{"compound": "ordered W0.75Mo0.25Si2", "space_group": "C222", "method": "r2SCAN meta-GGA", "crystal density [g/cc]": 9.05, "energy relative to competing phases [meV per atom]": 121, "atomization energy per atom [eV/atom]": 5.80, "DOS(E_F) [per eV per atom]": 0.21}
{"compound": "LiLuTe2", "space_group": "R-3m", "method": "r2SCAN+rVV10", "crystal density [g/cc]": 6.60, "energy relative to competing phases [meV per atom]": 7, "atomization energy per atom [eV/atom]": 4.24}
{"compound": "Cu2MnSiS4", "space_group": "Pmn2_1", "method": "r2SCAN meta-GGA", "crystal density [g/cc]": 3.82, "energy relative to competing phases [meV per atom]": -9, "atomization energy per atom [eV/atom]": 4.15, "expt.": "density 3.8 g/cm³ (orthorhombic)"}
{"compound": "SrP2O4F4", "space_group": "C2/c", "method": "r2SCAN meta-GGA", "crystal density [g/cc]": 3.63, "energy relative to competing phases [meV per atom]": 21, "atomization energy per atom [eV/atom]": 5.02}
{"compound": "AgCrF3", "space_group": "C2/c", "method": "r2SCAN+U", "crystal density [g/cc]": 5.36, "energy relative to competing phases [meV per atom]": 357}
{"compound": "Rb2NbVBr6", "space_group": "P-3m1", "method": "r2SCAN+rVV10", "crystal density [g/cc]": 4.45, "energy relative to competing phases [meV per atom]": 57, "atomization energy per atom [eV/atom]": 3.68}
{"compound": "Rb2FeF4", "space_group": "I4/mmm", "method": "GGA-PBEsol", "crystal density [g/cc]": 4.21}
{"compound": "TaOsAs", "space_group": "F-43m", "method": "GGA-PBE", "crystal density [g/cc]": 13.55, "energy relative to competing phases [meV per atom]": 122, "atomization energy per atom [eV/atom]": 6.75, "DOS(E_F) [per eV per atom]": 0.05}
{"compound": "Sc2ThS4", "space_group": "C2/m", "method": "r2SCAN meta-GGA", "crystal density [g/cc]": 4.77, "atomization energy per atom [eV/atom]": 5.86, "DOS(E_F) [per eV per atom]": 0.413}
{"compound": "ZnB2S4", "space_group": "I-4", "method": "r2SCAN meta-GGA", "crystal density [g/cc]": 3.25, "energy relative to competing phases [meV per atom]": 34, "atomization energy per atom [eV/atom]": 4.27}
{"compound": "CaAgCuO4", "space_group": "C2/c", "method": "r2SCAN meta-GGA", "crystal density [g/cc]": 5.53, "atomization energy per atom [eV/atom]": 4.19}
{"compound": "MgZr2In7", "space_group": "P4/mmm", "method": "r2SCAN meta-GGA", "crystal density [g/cc]": 7.48, "atomization energy per atom [eV/atom]": 3.24, "DOS(E_F) [per eV per atom]": 0.43}
{"compound": "CuCd2O2Cl2", "space_group": "I4/mmm", "method": "r2SCAN+rVV10", "crystal density [g/cc]": 6.22, "energy relative to competing phases [meV per atom]": 153, "atomization energy per atom [eV/atom]": 3.22}
{"compound": "RbCl3", "space_group": "P6_222", "method": "r2SCAN meta-GGA", "crystal density [g/cc]": 2.52, "energy relative to competing phases [meV per atom]": 116, "atomization energy per atom [eV/atom]": 2.26}
{"compound": "CsCO", "space_group": "I4/mmm", "method": "r2SCAN meta-GGA", "crystal density [g/cc]": 4.14, "energy relative to competing phases [meV per atom]": 338, "atomization energy per atom [eV/atom]": 4.65}
{"compound": "Cs3As7", "space_group": "P-1", "system": "without spin polarization", "method": "r2SCAN+rVV10", "crystal density [g/cc]": 4.17, "atomization energy per atom [eV/atom]": 2.87}
{"compound": "RbLi2Br3", "space_group": "Cmc2_1", "method": "r2SCAN+rVV10", "crystal density [g/cc]": 3.09, "energy relative to competing phases [meV per atom]": 31, "atomization energy per atom [eV/atom]": 3.21}
{"compound": "KLi2Sb", "space_group": "Fm-3m", "method": "r2SCAN meta-GGA", "crystal density [g/cc]": 3.11, "energy relative to competing phases [meV per atom]": 72, "atomization energy per atom [eV/atom]": 2.26}
{"compound": "Li5PO", "space_group": "Pnma", "method": "r2SCAN+rVV10", "crystal density [g/cc]": 1.69, "energy relative to competing phases [meV per atom]": 39, "atomization energy per atom [eV/atom]": 3.35}
{"compound": "RbLuSe2", "space_group": "R-3m", "method": "r2SCAN+rVV10", "crystal density [g/cc]": 6.01, "energy relative to competing phases [meV per atom]": -187, "atomization energy per atom [eV/atom]": 4.68}
{"compound": "Li5Mg4SiAs3", "space_group": "P-43m", "method": "r2SCAN meta-GGA", "crystal density [g/cc]": 2.63, "energy relative to competing phases [meV per atom]": 57, "atomization energy per atom [eV/atom]": 2.81}
{"compound": "MgPt(CN)2", "space_group": "R-3m", "method": "r2SCAN meta-GGA", "crystal density [g/cc]": 6.21, "energy relative to competing phases [meV per atom]": 251, "atomization energy per atom [eV/atom]": 5.62, "DOS(E_F) [per eV per atom]": 0.09}
{"compound": "LiMnF4", "space_group": "P2_1/c", "method": "r2SCAN+rVV10", "crystal density [g/cc]": 3.58, "energy relative to competing phases [meV per atom]": -19, "atomization energy per atom [eV/atom]": 4.45}
{"compound": "PuPtPb", "space_group": "F-43m", "method": "r2SCAN meta-GGA", "crystal density [g/cc]": 13.77, "energy relative to competing phases [meV per atom]": 15, "atomization energy per atom [eV/atom]": 4.64, "DOS(E_F) [per eV per atom]": 1.06}